Simulation summary

[r2SCAN+rVV10] α-GeTe in R3m, Pd_Ge center (remark: the spin is unsure; this charge state isn't settled): local magnetic moment on the Pd atom in charge state -1, within its PAW sphere = 0.33 μB
[r2SCAN meta-GGA] Si2ON2 in Cmc2_1, Pd_Si center (remark: the spin is unsure): local magnetic moment on the Pd atom in charge state -1, within its PAW sphere = 0.52 μB, local magnetic moment on the Pd atom in charge state -3, within its PAW sphere = 0.55 μB